{"formula": "gaseous HfCp2Cl⁻", "case": "singlet, anion of: chlorobis(cyclopentadienyl)hafnium", "xc": "B2GP-PLYP-D3(BJ)//ωB97X-D3(BJ)", "ΔE(singlet → triplet) excluding zero-point energy [eV]": 0.32}
{"formula": "gaseous HfCp(NMe2)", "case": "name: (cyclopentadienyl)(dimethylamido)hafnium", "xc": "PBE0-D3(BJ)//ωB97X-D3(BJ)", "ΔE(singlet → triplet) excluding zero-point energy [eV]": 0.05}